DFT results

## Nb16V15IO80 (Cm)
r2SCAN results
formation energy from the elements: -2.64 eV per atom

## sulvanite NbCu3Te4 (P-43m)
HSE06 results
calculated min. direct gap: 2.03 eV

## WTi2(10-10) surface (P-3m1)
r2SCAN results
surface energy per unit area: 2.33 J m-2

## NaKTe (Pnma)
r2SCAN results
self-trapped hole level depth: 0.72 eV
stabilisation energy of the self-trapped hole relative to the delocalised hole: 0.092 eV

## Bi4Te5S (Cm)
r²SCAN+rVV10 results
minimum swap energy ΔE_swap over pairs of unlike atoms: 1.15 eV

## LiHf2N3 (Cmcm)
r2SCAN results
formation energy from the elements: -1.66 eV per atom

## V4SrO10 (P-1)
r²SCAN+rVV10 results
remark: the magnetic order is undecided
largest atom-resolved magnetic moment: 0.54 Bohr magnetons
magnetization: 0.12 T
energy advantage of parallel spin alignment over the best alternative arrangement: 0.0 meV per magnetic atom

## Pt3Nb (Pmmn)
PBEsol results
formation energy from the elements: -0.69 eV per atom